DFT results

- amorphous InGaZnO4 quenched at 270 K/ps, In atom (neighbours O at 2.03, 2.03, 2.09 and 2.41 Å; nearest metal In at 2.83 Å; 3.02 Å from the defect) at an O vacancy holding one H (charge 0; as H on metal; the missing O was bonded to 1 In, 1 Ga and 1 Zn; nearest metals Zn at 1.4 Å, Ga at 2.0 Å, In at 3.0 Å, In at 3.2 Å and Ga at 3.3 Å): HSE06 on r2SCAN geometries (remark: a learned potential made the glass; it may ionize in a larger cell; this form is never the stable one in HSE06) net s spin on the atom (in its PAW sphere) 0.050 electrons, net p spin on the atom (in its PAW sphere) 0.044 electrons, net d spin on the atom (in its PAW sphere) 0.014 electrons
- reaction Ir(cyclo[CCH2CH2CHCHCH2CH2CH])(EtCp)* → Ir(EtCp)* + cyclo[CCH2CH2CHCHCH2CH2CH]* on Ir(111): rev-vdW-DF2 (remark: this method missed its lab check; no saddle was found on the path) energy of the proposed path's top above the adsorbed reactant 1.37 eV
- free pair of neutral germanium and platinum atoms, lowest electronic state found, relative to the separate atoms: scalar-relativistic r2SCAN (remark: not checked against measurements; lacks spin-orbit coupling, which matters here) interaction energy (1.6 Å apart) 5.443 eV, interaction energy (1.8 Å apart) -2.199 eV, interaction energy (2 Å apart) -4.730 eV
- α-cristobalite SiO2(101) with 4.9 single silanols per nm², then modified (added HCl: 1.2 per nm²), recoil ejection of Cl from the surface, kick along the outward normal to the Cl atom, which has no covalent bonds to the surface and is outermost, 1.63 nm² cell at 0 K: r2SCAN molecular dynamics (remark: not checked against measurements; it's an ion on the surface but leaves neutral, so this includes moving an electron; from the kinematics of one elastic head-on hit from behind, so not a sputtering threshold) minimum He ion energy to give the threshold recoil 16.7 eV, minimum Ne ion energy to give the threshold recoil 6.60 eV, minimum Ar ion energy to give the threshold recoil 6.13 eV, minimum Kr ion energy to give the threshold recoil 7.31 eV, minimum Xe ion energy to give the threshold recoil 9.12 eV, minimum electron energy to give the threshold recoil 90.6 keV
- tetragonal rutile tin(IV) oxide, substitutional Mg on the Sn site (Mg_{Sn}), charge 0, spin 1, about C2v symmetry, nucleus: Sn with 6 O at 2.03 to 2.08 Å, 3.58 Å from the atom with the most spin, mean of 4 alike: HSE (remark: the isotropic part lacks core polarization) principal ¹¹⁹Sn hyperfine value (smallest in size) 9.52 MHz, principal ¹¹⁹Sn hyperfine value (middle in size) 11.2 MHz, principal ¹¹⁹Sn hyperfine value (largest in size) 11.6 MHz
- gaseous HfCpF3, name: (cyclopentadienyl)trifluorohafnium: B2GP-PLYP-D3(BJ)//ωB97X-D3(BJ) (remark: not checked against measurements; the ion is at best metastable) anion vertical detachment energy 1.18 eV
- F_O in amorphous In-Zn oxide (In:Zn = 5:1), at an O site originally bonded to Zn at 2.04 Å, In at 2.27 Å, In at 2.32 Å, In at 2.43 Å, In at 2.53 Å: HSE06 (relaxed in HSE06) (remark: a learned potential made the glass; not checked against measurements; one site in one model) transition level below conduction band (+1/-1) -1.13 eV
- romarchite (tin(II) oxide), Co interstitial (Co_{i}): HSE (remark: this charge state isn't settled) distance from the Co atom to its nearest neighbour, O (charge +1) 2.04 Å
- loss of one I atom from adsorbed CH3I to the surface, forming CH3* and I*, on Si-terminated MoSi2(112) in the tetragonal phase: harmonic transition-state theory on rev-vdW-DF2 (remark: this method missed its lab check on barriers) log10 of the forward rate constant in s⁻¹ (200 °C) 7.3, log10 of the forward rate constant in s⁻¹ (300 °C) 8.2, log10 of the forward rate constant in s⁻¹ (400 °C) 8.7, log10 of the backward rate constant in s⁻¹ (300 °C, per site at unit coverages) -9.4, log10 of the reaction probability per collision from the gas (300 °C) -2.4
- Ti(OiPr)4 adsorbed on fluorinated α-Al2O3(0001), with 15.3 bridging F per nm², coverage 0.73 per nm², intact: HSE06-D3//r2SCAN+rVV10 (remark: not checked against measurements) adsorption energy (negative if bound) -0.99 eV
- zinc blende aluminium arsenide, H interstitial (H_{i}), charge +1: HSE distance from H to As (the nearest As) 1.54 Å, distance from H to Al (the nearest Al) 1.84 Å, distance from H to Al (the 2nd to 3rd nearest Al) 3.15 Å, distance from H to Al (the 4th nearest Al) 3.18 Å, distance from H to As (the 2nd nearest As) 3.20 Å, distance from H to As (the 3rd to 4th nearest As) 3.24 Å
- clean Ru(0001), Cl atom (bonded to Hf, and to 2 Ru of the surface; one of 2 alike) of intact adsorbed HfCp2Cl2, coverage 0.99 per nm²: r2SCAN on r2SCAN+rVV10 geometries (remark: at best metastable, as a reacted form is lower) Bader charge of Cl (ground state) -0.60 e, Bader charge of Cl (with the core hole, counting its charge) -0.10 e, adsorbate's gain of Bader electrons with the core hole (which overstates the charge transfer) 0.60
- Co on the Ru site at the Σ3 (111)[1-10] symmetric tilt grain boundary of CsCl-type RuAl, 6.49 solute atoms per nm²: LDA (remark: the functionals differ on the solute's moment) magnetic moment of the Co solute 0.00 μB
- W(110) with 8.0 O/nm² on the terrace, etch step *WO + *O → WO2(g) (the W is an adatom, and takes O from the terrace), 1.13 nm² cell: r2SCAN+rVV10 Bader charge of the reacting O atom at the transition state -1.16 e
- low-k organosilicate glass (SiCOH) with a 1:3 CH3:Si ratio (Si30C10O55H30 supercell), reaction Si-O + H2 → Si-H + H-O of one molecule with one Si-O bond, at one 1.63 Å bond picked for a low transition state, with the attacked Si bonded to 4 O, and the leaving O to 2 Si at an angle of 126° to the bond: r2SCAN on r2SCAN+rVV10 geometries (remark: the same calculation in r2SCAN+rVV10 missed its lab check on reaction energies; the glass is a bond-switching model) reaction energy (from the free gas and the empty glass, negative if favourable) 1.05 eV
- interstitial H2O (molecular or as 2 OH) in a-In-Ga-Zn-O with In:Ga:Zn = 10:1:1, at a site beside a void where it rests at charge 0 as two hydroxyls, with O bonded to Zn at 2.11 Å, In at 2.16 Å, In at 2.26 Å, and O bonded to Zn at 2.10 Å, In at 2.14 Å, In at 2.39 Å: DD-PBE0 (remark: a learned potential made the glass; not checked against measurements, and a related check on crystals missed; one site in one model; includes a lasting rearrangement of the glass) energy as two hydroxyls less that as the whole molecule -1.00 eV
- C15 NaPt2 [#227], r2SCAN structure: HSE mean Fermi velocity 9.57 ×10⁵ m/s
- the aqueous cleavage of the Si-O bond of Si(OSiH3)3-OSiH3 (a cluster model of SiO2) by HF with H3O⁺, 3 further explicit waters, etchant at 1 mol/L, its parts already together, associative path: B3LYP-D4/C-PCM (remark: this method missed its lab check) Gibbs energy rise at 25 °C (between the two points that set ωB97M-V's barrier) 83.9 kJ/mol
- gas-phase reaction YCl3(CO) → YCl3 + CO: CCSD(T)//PBE0-D3(BJ) (remark: not checked against measurements) bond dissociation enthalpy at 298 K 58.6 kJ/mol
- gas-phase dissociative ionization e⁻ + SiH2=NH → SiH2N⁺ (rearranged) + H + 2 e⁻, parent molecule: silanimine: r2SCAN-D4//ωB97X-D3(BJ) (remark: not checked against measurements) thermochemical threshold energy at 0 K 11.80 eV
- a-HfO2/a-SiO2 between TiN(001) electrodes with 1.7 extra O atoms per nm², Ti atom (bonded to 5 N at 2.08 to 2.15 Å and 1 O at 2.14 Å; bonded to the added O; 2.1 Å into the electrode from the electrode's outer plane against the amorphous SiO2) at O on N's site (4.2 Å into the electrode from the electrode's outer plane against the amorphous HfO2) in a stack: LAK ΔSCF on r2SCAN geometries (remark: atoms' shifts narrowly missed their lab check; one small model of the interface) core-level Ti 2p3/2 binding energy (from the Fermi level, calibrated to one measured line) 454.87 eV, core-level Ti 2p binding-energy shift (relative to the mean line inside the electrode without the defect) -0.13 eV
- bare Pt(111), one impact of a neutral 14.3 eV Xe atom, incident at 45° from the normal, on a line that passes 1.59 Å from Pt at the top and 1.69 Å from Pt at the top, slab at 0 K, at the moment of the greatest force on the projectile: RPBE on r2SCAN geometries (remark: not checked against measurements; one trajectory, not a mean) potential energy (relative to the slab at rest and the projectile far away) 5.39 eV
- hydroxylated m-ZrO2(-111) with 4.5 bridging OH/nm², reaction Ru(chd)(CO)3 → RuC9H8O3* (in which its C bonds to the surface's O; Ru(chd)(CO)3 = tricarbonyl(1,3-cyclohexadiene)ruthenium), 1.33 nm² cell, gas at 10 Pa: transition-state theory on optB88-vdW//r2SCAN+rVV10 (remark: r2SCAN+rVV10 missed its lab check on sticking probabilities; with estimated vibrations) log10 of the rate constant of the reaction from the adsorbed state in s⁻¹ (250 °C) 2.6
- a regular Si-O bond near the interface of HfO2/SiO2 on Si0.75Ge0.25(001) strained to Si, 0.5 Å into the amorphous SiO2 from interface 1, the upper (001) face of Si0.75Ge0.25 against SiO2, total charge 0, reaction: Si-O + HF → Si-F + H-O: RPBE + transition-state theory with a kT/h prefactor (remark: one path at one site in one model; not checked against measurements) log10 of the zero-point-corrected forward rate per second (at 125 °C) 1.2, log10 of the zero-point-corrected forward rate per second (at 400 °C) 6.2, log10 of the zero-point-corrected reverse rate per second (at 125 °C) 8.8, log10 of the zero-point-corrected reverse rate per second (at 400 °C) 10.7
- amorphous 3:1:1 indium-gallium-zinc oxide, metal with a share of the trapped electrons at an O vacancy (charge 0): LAK ΔSCF on r2SCAN geometries (remark: not checked against measurements; a learned potential made the glass; some sites may ionize in a larger cell) core-level Ga 2p binding-energy shift (relative to its element's mean in the defect-free film, mean over 6 sites where that is Ga) -0.24 eV, core-level Ga 2p binding-energy shift (relative to its element's mean in the defect-free film, lowest of 6 sites where that is Ga) -0.56 eV, core-level Ga 2p binding-energy shift (relative to its element's mean in the defect-free film, highest of 6 sites where that is Ga) 0.42 eV, scatter (1σ) of the core-level Ga 2p binding-energy shift (over 6 sites where that is Ga) 0.38 eV
- diamond cubic elemental silicon, C–C defect pair (C_{i}–C_{i}), charge -1, spin 1/2, about Cs symmetry, nucleus: Si with 2 C at 1.78 to 1.86 Å and 3 Si at 2.32 to 2.48 Å, 1.86 Å from the atom with the most spin, mean of 2 alike: DD-PBE0 on HSE06 geometries (remark: the isotropic part lacks core polarization) isotropic ²⁹Si hyperfine coupling a 23.9 MHz, axial ²⁹Si hyperfine coupling b (A∥ = a + 2b) -0.66 MHz
- gas-phase reaction AuCl(C2Me2) → AuCl + butyne, C2Me2: 2-butyne, butyne: 2-butyne: a collision-limit estimate on PBE0-D3(BJ) (remark: not checked against measurements) log10 of an upper bound on the high-pressure rate constant in s⁻¹ (200 °C) -5.1, log10 of an upper bound on the high-pressure rate constant in s⁻¹ (300 °C) -1.2, log10 of an upper bound on the high-pressure rate constant in s⁻¹ (400 °C) 1.5
- the reaction H2* → 2 H* on Mo(321): optB88-vdW//rev-vdW-DF2 (remark: the same calculation in rev-vdW-DF2 missed its lab check; it probably has a faster way to split) activation barrier from the adsorbed reactant 0.05 eV, energy of the transition state relative to the gas-phase reactant -0.35 eV
- shorted capacitor of wurtzite Al0.67Sc0.33N (0001) on Pt(111) and under Al(111), 8 cation planes thick, ordered alloy with zigzag chains of the rarer cation, fcc Pt and fcc Al strained to fit the film, abrupt single-domain model, polarized toward the top interface: RPBE on r2SCAN+rVV10 geometries (remark: not checked against measurements) out-of-plane electric field in the film (negative if it opposes the polarization) -3.8 MV/cm
- non-crystalline Si3N4 with 4.3 surface NH2 and 4.3 surface NH per square nanometer, reaction Mo(CO)6 → Mo(CO)5* + CO at a full inhibitor layer of trichloro(propyl)silane (bound by Si(nPr)Cl3 + H* → SiC3H7Cl2* + HCl; 2.6 per nm²), 1.16 nm² cell: r2SCAN+rVV10 (remark: not checked against measurements; its edge-sharing tetrahedra may be unusually reactive; one patch of a glass that a learned potential made; the slab has a lower form) transition-state energy (relative to the separated reactants) 1.78 eV, activation barrier (from the adsorbed state) 2.38 eV, shift of the transition-state energy by the inhibitor (inhibited less uninhibited surface, each at its best site) 1.24 eV, reaction energy (from the separated reactants to the adsorbed products) 1.07 eV, reaction energy (from the separated reactants to the separated products) 1.09 eV
- gas-phase DEA reaction CHFClBr + e⁻ → CHFBr⁻ + Cl: ωB97M-V//ωB97X-D3(BJ) (remark: not checked against measurements) thermochemical threshold energy at 0 K 2.09 eV
- amorphous phase of Ru60W15N25, melt-quenched: GGA-PBEsol (remark: a learned potential made the glass) density 12.3 g/cm³